Au3Ge4 (C2/m)
functional: r2SCAN
energy width ΔE of the hyperbolic window: 0.00 eV
interband ε_2 averaged over 800–2500 nm: 53